First-principles data

We ran DFT-r2SCAN on orthorhombic La-Cu-Ga compound La₂CuGa₃ (Pmm2, #25) and found that its elastic constant C11 is 76.6 GPa, its elastic constant C12 is 56.9 GPa, its elastic constant C13 is 52.9 GPa, its elastic constant C22 is 124 GPa, its elastic constant C23 is 49.6 GPa and its elastic constant C33 is 124 GPa. When hexagonal Yb-Mg-Sn compound YbMgSn (P6̄2m, #189) is calculated with DFT-r2SCAN, the elastic constant C11 is 91.8 GPa, the elastic constant C12 is 21.0 GPa, the elastic constant C13 is 29.8 GPa, the elastic constant C33 is 93.4 GPa and the elastic constant C44 is 44.3 GPa. When triclinic MgCrP₂O₇ (P1̄, #2) is calculated with r²SCAN+U, the elastic constant C24 is 27.3 GPa, the elastic constant C25 is -1.1 GPa, the elastic constant C26 is 17.1 GPa, the elastic constant C34 is 17.4 GPa, the elastic constant C35 is -16.6 GPa and the elastic constant C36 is 0.9 GPa. When Pb3V2O8 (P21/c) is calculated with DFT-r2SCAN, the elastic constant C46 is -1.9 GPa. When monoclinic Sr₂GdNbO₆ (strontium gadolinium niobium oxide) (P2₁/c, #14) is calculated with DFT-r2SCAN, the elastic constant C11 is 229 GPa, the elastic constant C12 is 115 GPa, the elastic constant C13 is 89.7 GPa, the elastic constant C22 is 236 GPa, the elastic constant C23 is 82.4 GPa and the elastic constant C33 is 255 GPa. We ran DFT-r2SCAN on ScZrPt4Ga2 (P-6m2) and found that its elastic constant C11 is 267 GPa, its elastic constant C12 is 160 GPa, its elastic constant C13 is 117 GPa, its elastic constant C33 is 275 GPa and its elastic constant C44 is 52.3 GPa. When tetragonal Ca₈As₅Se (I4̄, #82) is calculated with r²SCAN+rVV10, the elastic constant C16 is -2.3 GPa. When monoclinic Zr₃Ni₂Rh₂As₄ (zirconium nickel rhodium arsenide) (Pm, #6) is calculated with DFT-r2SCAN, the elastic constant C44 is 74.3 GPa, the elastic constant C55 is 55.0 GPa, the elastic constant C66 is 73.5 GPa, the elastic constant C15 is -10.4 GPa, the elastic constant C25 is 4.5 GPa and the elastic constant C35 is -17.1 GPa. We ran DFT-r2SCAN on orthorhombic LiMoO₂(AsO₄) (Pna2₁, #33) and found that its elastic constant C11 is 153 GPa, its elastic constant C12 is 49.5 GPa, its elastic constant C13 is 39.9 GPa, its elastic constant C22 is 139 GPa, its elastic constant C23 is 36.8 GPa and its elastic constant C33 is 130 GPa. We ran r²SCAN+U on cubic ZnCoAl₄O₈ (zinc cobalt aluminum oxide) (F4̄3m, #216) and found that its elastic constant C11 is 299 GPa, its elastic constant C12 is 168 GPa and its elastic constant C44 is 144 GPa. When monoclinic Sr₂IrNbO₆ (strontium iridium niobium oxide) (P2₁/m, #11) is calculated with DFT-r2SCAN, the elastic constant C44 is 59.3 GPa, the elastic constant C55 is 120 GPa, the elastic constant C66 is 55.5 GPa, the elastic constant C15 is -13.7 GPa, the elastic constant C25 is 22.2 GPa and the elastic constant C35 is 18.2 GPa. When 6H-perovskite Ba₃FeRu₂O₉ is calculated with r²SCAN+U, the elastic constant C11 is 233 GPa, the elastic constant C12 is 85.8 GPa, the elastic constant C13 is 75.2 GPa, the elastic constant C33 is 238 GPa and the elastic constant C44 is 55.1 GPa.